Calculated properties

compound & symmetry & system & method & remark & work function Φ [eV] \\
\hline
palladium tin selenide PdSnSe$_3$ & - & P at the Se position (next to 3 Pd) in a sheet, substituted fraction x = 1/12 & r2SCAN meta-GGA & - & 5.37 \\
CaAg$_3$Ga$_3$ intermetallic & P2$_1$/m & (010) surface plane, 6.5 Å thick layer & HSE06 hybrid DFT & - & 3.84 \\
calcium zinc germanide CaZn$_3$Ge$_2$ & C2/m & (100) surface plane, 21.5 Å thick layer & HSE12s & - & 4.16 \\
Al$_2$AsSb & R$\bar{3}$m & (010) surface plane, 7.6 Å thick layer & HSE06 hybrid DFT & - & 4.72 \\
Sc$_2$SbSe & Pnma & (100) surface plane, 16.9 Å thick layer & HSE06 hybrid DFT & - & 4.22 \\
Ti$_2$CO & - & thin film exposing the (110) face, thickness: approx. 8 Å & rev-vdW-DF2 & - & 3.32 \\
MgPd$_6$Ag$_5$ intermetallic & Cmmm & (010) surface plane, 6.0 Å thick layer & r2SCAN meta-GGA & - & 4.77 \\
Au$_3$GaSn intermetallic & P2$_1$/m & (100) surface plane, 10.9 Å thick layer & r2SCAN meta-GGA & - & 4.59 \\
TaRh intermetallic & P4/mmm & (101) surface plane, 13.7 Å thick layer & r2SCAN+SOC & - & 4.46 \\
Mg$_4$Sn$_3$ intermetallic & Immm & (100) surface plane, 4.9 Å thick layer & DFT (PBEsol) & - & 3.90 \\
Ir$_3$Co intermetallic & Imm2 & (100) surface plane, 6.7 Å thick layer & HSE06 hybrid DFT & doubtful & 4.63 \\
strontium gold germanide SrAu$_2$Ge$_2$ & P4/nmm & (110) surface plane, 6.7 Å thick layer & HSE12s & - & 3.97 \\
magnesium lutetium germanide MgLu$_2$Ge$_2$ & P4/mbm & (100) surface plane, 14.1 Å thick layer & r2SCAN meta-GGA & - & 3.22 \\
W4Pt5Cu & P4/mmm & (101) surface, 10.8 Å film & r2SCAN+SOC & - & 4.81 \\
ZrRuSb & F-43m & (110) surface, 6.6 Å film & r2SCAN+SOC & - & 3.85 \\
La$_8$Zn intermetallic & I4/mmm & (110) surface plane, 15.1 Å thick layer & DFT (PBEsol) & - & 2.97 \\